Computed values

We ran PBEsol on AuCa2Ga3 (Cm) (remark: without LO-TO splitting) and found that its top zone-centre optical mode is 213 cm^-1.